Simulation summary

Task: estimate the DFT-PBEsol result for triclinic Ga7Al3 (P-1, no. 2) (remark: doubtful).
Answer: electronic density of states near the Fermi level (within about 0.4 eV) 0.354 states/eV per atom

Task: estimate the DFT (r2SCAN) result for tetragonal Y4CSn2 (I4/mmm, no. 139).
Answer: calculated bandgap 0.00 eV

Task: estimate the HISS result for a Sn-on-Ge substitution (site 2 of 2) in monoclinic Co2Ge3O8 (C2/m, no. 12) (1/6 substitution).
Answer: calculated widest gap in the density of states around EF 4.886 eV, calculated HOMO-LUMO energy gap ΔEHL 4.886 eV, total spin moment per cell 12 Bohr magnetons and largest atomic spin magnetic moment 2.679 Bohr magnetons

Q: What does DFT (r2SCAN) give for monoclinic Sr3CaIr2Au2In8 (Cm, no. 8)?
A: The mean bond length at the Sr site for 13-fold coordination is 3.463 Å and the mean bond length at the Ca site for 13-fold coordination is 3.402 Å.